DFT results

| Crystal | Space group | System | Method | Remark | Result |
|---|---|---|---|---|---|
| Sr2TiMnO6 | Fm-3m | - | LDA | doubtful | hole mass (harmonic mean over directions) 2.667 m_e |
| tetragonal ZnF2 | - | -1.5% strain applied along the [001] axis | r²SCAN | doubtful | hole mass (harmonic mean over directions) 1.707 m_e |
| InGa3Al2N6 | Cm | - | GGA-PBEsol | - | hole mass (harmonic mean over directions) 0.604 m_e |
| NaAl2NbO6 | P4mm | - | LDA | doubtful: it relaxed to a cell whose proportions differ from the given one's by over 8% | hole mass (harmonic mean over directions) 1.488 m_e |
| ordered AlSe0.75S0.25 | P3m1 | +2.4% equibiaxial strain in (0001) | r2SCAN+D3(BJ) | - | hole mass (harmonic mean over directions) 0.529 m_e; energy relative to the unstrained cell 10.50 meV/atom; mean in-plane stress, positive in tension 2.844 GPa |
| Hf3SSe5 | R3 | +1% (0001) biaxial strain, out-of-plane dimension fixed | r2SCAN+D3(BJ) | doubtful | hole mass (harmonic mean over directions) 0.626 m_e |
| GaBN2 | R3m | - | GGA-PBEsol | - | hole mass (harmonic mean over directions) 0.582 m_e; shear modulus (Hill average) 134.4 GPa; Young's modulus (Hill average) 340.9 GPa; elastic constant C11 386.4 GPa; elastic constant C12 177.7 GPa |
| BaHgGeSe4 | Ama2 | strained +5.4% in shear between [001] and [010] | GGA-PBE | - | hole mass (harmonic mean over directions) 0.820 m_e; energy relative to the unstrained cell 5.098 meV/atom; shear stress 0.958 GPa |
| PbZrO2Se | P4/mmm | at 15 GPa | GGA-PBE | doubtful: the cell may not be fully relaxed | hole mass (harmonic mean over directions) 0.153 m_e |
| SnGeSi2O8 | P1 | +1% equibiaxial strain in (001) | LDA | - | hole mass (harmonic mean over directions) 2.563 m_e; energy relative to the unstrained cell 0.385 meV/atom; mean in-plane stress, positive in tension 0.382 GPa |
| HfGeSi2O8 | Pmmm | external pressure of 20 GPa | revTPSS | - | hole mass (harmonic mean over directions) 1.526 m_e |
| Mg2HgSeTe2 | I-4m2 | - | WC | - | hole mass (harmonic mean over directions) 0.232 m_e |
| Te2V2O9 | Fdd2 | +2% equibiaxial strain in (001) | GGA-PBE | doubtful | hole mass (harmonic mean over directions) 2.980 m_e |
| ZrI4 | P-43m | +1% equibiaxial strain in (001) | rev-vdW-DF2 | doubtful | hole mass (harmonic mean over directions) 1.249 m_e |
| Li2TaNbO6 | R3 | - | TPSS | - | hole mass (harmonic mean over directions) 1.911 m_e |
| NaAuF4 | I4/mcm | +2% biaxial strain in the (110) plane | PBE+D3(BJ) | doubtful | hole mass (harmonic mean over directions) 2.618 m_e |